Calculated properties

formula  space group  case  method  remark  computed bandgap energy [eV]
trigonal AsGe2SbTe5  P3m1, No. 156  -0.8% uniaxial strain along [1-100]  HSE06@PBE  doubtful: the step to a band edge, which was taken from another method's bands, may not hold here  0.31